DFT results

SevenNet-l3i5 (machine-learned potential) run on GaN2Ti3 in P6_3/mmc finished: bulk modulus = 216 GPa